Calculated properties

1. boron arsenide [F-43m], [111] tensile test at a constant confining pressure of 4 GPa, other stresses relaxed, stress and strain measured from the hydrostatically compressed state: r2SCAN meta-GGA strain perpendicular to both the pulling direction and [1-10] at 1% axial extension -0.1 %, strain perpendicular to both the pulling direction and [1-10] at 2.5% axial extension -0.3 %, strain perpendicular to both the pulling direction and [1-10] at 5% axial extension -0.4 %, strain perpendicular to both the pulling direction and [1-10] at 7.5% axial extension -0.6 %, strain perpendicular to both the pulling direction and [1-10] at 10% axial extension -0.7 %, strain perpendicular to both the pulling direction and [1-10] at 12.5% axial extension -0.8 %
2. ruthenium [Fm-3m], [111] tensile test at a constant confining pressure of 4 GPa, other stresses relaxed, stress and strain measured from the hydrostatically compressed state: r2SCAN meta-GGA (remark: past the first instability in r2SCAN) ε_trans along [1-10] at ε_axial = +5% -0.8 %, ε_trans along [1-10] at ε_axial = +7.5% -1.1 %, ε_trans along [1-10] at ε_axial = +10% -1.5 %, ε_trans along [1-10] at ε_axial = +12.5% -1.8 %, ε_trans along [1-10] at ε_axial = +15% -2.1 %, ε_trans along [1-10] at ε_axial = +17.5% -2.4 %